Compound, Symmetry, Case, Functional, Calculated Eg [eV]
Ba2ScGaO4F2, "I4/mmm, tetragonal", "+1% (110) biaxial strain, out-of-plane dimension fixed", DFT (LDA), 3.40